YScAgCu [P4mm], (110) surface, 9.5 Å film by r2SCAN+SOC (remark: doubtful: it includes the strain energy of another functional's geometry) -> surface energy γ 1.15 J m⁻²
PtZr2Mg(110) surface [P4mm], 4.7 Å slab by DFT (PBEsol) -> surface energy γ 1.51 J m⁻²
Mn3P [I-4], (100) surface, 8.8 Å film by hybrid DFT (HSE06) (remark: doubtful: it includes the strain energy of another functional's geometry) -> surface energy γ 0.96 J m⁻²
Bi3SbSe6(010) surface [P2_1/m], 4.1 Å slab by N12 (remark: doubtful: it includes the strain energy of another functional's geometry) -> surface energy γ 0.11 J m⁻²
Cu3Pt(0001) surface [P6_3/mmc], 8.4 Å slab by DFT (LDA) (remark: doubtful: it includes the strain energy of another functional's geometry) -> surface energy γ 1.84 J m⁻²
BaSrPtO3 [C2/m], (100) surface, 6.5 Å film by MACE-MPA-0 (machine-learned potential) -> surface energy γ 0.53 J m⁻²
Si5C3(11-20) surface [P3m1], 4.8 Å slab by HSE03 (remark: doubtful: it includes the strain energy of another functional's geometry) -> surface energy γ 1.61 J m⁻²
SrVO3 [P21/m], (010) surface, 7.9 Å film by hybrid DFT (HSE06) -> surface energy γ 0.63 J m⁻²
C14 Cr2Nb(10-10) surface, 12.6 Å slab by DFT (PBEsol) -> surface energy γ 3.24 J m⁻²
Sn2Ta(0001) surface [P6_422], 14.8 Å slab by DFT (PBEsol) -> surface energy γ 1.40 J m⁻²
Sc6NiGa5 [Cmmm], (010) surface, 13.9 Å film by PET-OMat-S (machine-learned potential) -> surface energy γ 1.06 J m⁻²
Heusler GaCo2Nb(110) surface, 4.2 Å slab by DFT (PBEsol) -> surface energy γ 2.16 J m⁻²
GaAgMg2S4(100) surface [I-42m], 5.7 Å slab by DFT (LDA) (remark: doubtful: it includes the strain energy of another functional's geometry) -> surface energy γ 1.02 J m⁻²
Ti3Cu2Al4 [C2/m], (001) surface, 6.8 Å film by DFT (LDA) (remark: doubtful: it includes the strain energy of another functional's geometry) -> surface energy γ 1.92 J m⁻²
C54-TiSi2(110) surface, 4.1 Å slab by DFT (r2SCAN) -> surface energy γ 2.02 J m⁻²
PdRhLa2Ge4(110) surface [Amm2], 6.2 Å slab by optB88-vdW (remark: doubtful: it includes the strain energy of another functional's geometry) -> surface energy γ 1.18 J m⁻²
K2NiF4-type CrSr2O4(001) surface, 18.8 Å slab by DFT (PBEsol) -> surface energy γ 0.65 J m⁻²
CoPdNi2 [P4/mmm], (110) surface, 5.4 Å film by vdW-DF2 (remark: doubtful: it includes the strain energy of another functional's geometry) -> surface energy γ 1.41 J m⁻²
ZrRuIn [Cmcm], (110) surface, 8.1 Å film by DFT (PBEsol) -> surface energy γ 1.79 J m⁻²
IrTi2O5(001) surface [C2/m], 9.7 Å slab by hybrid DFT (HSE06) (remark: doubtful: it includes the strain energy of another functional's geometry) -> surface energy γ 0.86 J m⁻²
GaZn4Ca5(110) surface [P4/mmm], 10.2 Å slab by DFT (r2SCAN) -> surface energy γ 0.73 J m⁻²
Hf3Zr2C5 [I4/mmm], (110) surface, 9.3 Å film by DFT (PBEsol) -> surface energy γ 1.93 J m⁻²
Bi4ScMg2Ba2(001) surface [C2/m], 7.2 Å slab by r2SCAN+SOC (remark: doubtful: it includes the strain energy of another functional's geometry) -> surface energy γ 0.46 J m⁻²
InPtMg(100) surface [I4mm], 12.1 Å slab by BEEF-vdW (remark: doubtful: it includes the strain energy of another functional's geometry) -> surface energy γ 1.08 J m⁻²
NiMoAs(10-10) surface [P-62m], 15.5 Å slab by r2SCAN+rVV10 (remark: doubtful: it includes the strain energy of another functional's geometry) -> surface energy γ 2.15 J m⁻²
GaMnGe(001) surface [I4/mmm], 5.7 Å slab by DFT (PBEsol) -> surface energy γ 1.31 J m⁻²
BaMg2AuAg [I4mm], (100) surface, 8.9 Å film by r2SCAN+SOC -> surface energy γ 0.74 J m⁻²
Mo2TiSiC4(11-20) surface [P3m1], 6.6 Å slab by PET-OMAD-S (machine-learned potential) -> surface energy γ 1.96 J m⁻²
Sc5In2Al [I4/mmm], (100) surface, 4.5 Å film by DFT (LDA) (remark: doubtful: it includes the strain energy of another functional's geometry) -> surface energy γ 1.30 J m⁻²
Os2PuSi2(100) surface [I4/mmm], 6.1 Å slab by MACE-MPA-0 (machine-learned potential) -> surface energy γ 2.18 J m⁻²
Nb2Mo [I4/mmm], (100) surface, 8.0 Å film by WC (remark: doubtful: it includes the strain energy of another functional's geometry) -> surface energy γ 3.03 J m⁻²
InZr4GeN2(11-20) surface [P-6m2], 4.9 Å slab by DFT (PBEsol) -> surface energy γ 1.83 J m⁻²